| crystal | space group | system | functional | remark | result |
|---|---|---|---|---|---|
| ζ′-Au₅Sn | - | Sb on the Au site (next to 9 Au and 3 Sn), site fraction 1/20 | PET-MAD-S 1.6 (machine-learned potential) | - | substitution energy 0.62 eV |
| VMoRu | P4/nmm | (101) surface, 11.5 Å film | DFT-HSE06 | doubtful: it includes the strain energy of another functional's geometry | surface energy 3.30 J/m2 |
| Ta₄W₃ | No. 139 | neutral vacant W site (next to 4 Ta and 4 W), 35-atom simulation cell, W-rich chemical potentials | PET-MAD-S 1.6 (machine-learned potential) | - | formation energy 3.27 eV |
| BaCu₂P₄(010) surface | No. 70 | 12.6 Å thin film | DFT-r2SCAN | - | density of states within about 0.2 eV of the Fermi level 0.108 states/eV per atom |
| Ca₂V₃O₈ | No. 12 | - | rMS-RPBEl | - | magnetic moment 0.23 μB/atom |
| Ta₃W₄ | No. 139 | neutral vacant Ta site (8-fold site), 35 atoms per supercell | HISS | - | density of states within about 0.4 eV of the Fermi level 0.565 states/eV per atom |
| ZrAuCu(100) surface | No. 107 | 5.1 Å thin film | DFT-HSE06 | doubtful: it includes the strain energy of another functional's geometry | surface energy 1.85 J/m2 |
| V₄W₅(001) surface | No. 12 | 6.5 Å thin film | HSE12s | - | density of states within about 0.2 eV of the Fermi level 0.690 states/eV per atom |
| ScZrSnC | No. 187 | - | DFT-r2SCAN | - | density of states within about 0.4 eV of the Fermi level 0.345 states/eV per atom |
| La₁₆Sb₄Se₁₁S | No. 42 | - | r²SCAN+SOC | - | density of states within about 0.4 eV of the Fermi level 0.568 states/eV per atom |
| V₅Mn₆Si | No. 65 | - | DFT-PBEsol | - | density of states within about 0.4 eV of the Fermi level 0.613 states/eV per atom; spin polarisation near the Fermi level -11.40 %; shear modulus (Hill average) 127.0 GPa; Young's modulus (Hill average) 327.6 GPa; largest spin moment on one atom 0.212 μB; Poisson's ratio (Hill average) 0.290 |
| Ba2Bi2NiTe2O12 | R-3 | - | DFT-PBEsol | - | largest spin moment on one atom 1.526 μB |
| Nb₃V₈Ru | No. 160 | Ta on the Nb site (next to 3 Nb, 1 Ru and 12 V), x_Ta = 16.7% | DFT-PBEsol | - | density of states within about 0.4 eV of the Fermi level 0.893 states/eV per atom |
| Mg₆S₄TeSe | No. 1 | - | mBJ | doubtful | hole mass (harmonic mean over directions) 0.909 m_e |
| VGaO2 | - | (11-20) film, about 8 Å thick (on the ordered crystal's own axes), with In for the outermost Ga | DFT-r2SCAN | doubtful: the cells may be in different spin or electronic states, so their differences needn't come from the stated change | work function 3.93 eV |
| FeNiSe4 | C2/m | - | rVV10 | - | density of states within about 0.4 eV of the Fermi level 0.718 states/eV per atom; spin polarisation near the Fermi level -39.75 %; largest spin moment on one atom 1.482 μB |